{"compound": "SiO2 (amorphous, 4.1 surface F per nm²)", "system": "Mo(CO)6 adsorbed, 1.45 nm² periodic slab model", "method": "r2SCAN+rVV10", "remark": "one patch of a glass that a learned potential made; the slab has a lower form", "supercell dipole moment change due to adsorption, positive when the positive end points to the vacuum [e Å]": 0.04, "vibrational zero-point term in the adsorption energy [eV]": 0.02, "ΔS_ads (harmonic, 250 °C, 1 bar) [J/(mol K)]": -177}